With r2SCAN+rVV10, we obtain for a film of cubic PdCu₃(110) on tetragonal TaMoN(001) an ideal work of separation of 2.10 J m-2, a shortest film–substrate distance of 2.19 angstrom and a contact potential difference Φ(film) − Φ(substrate) of 1.72 eV.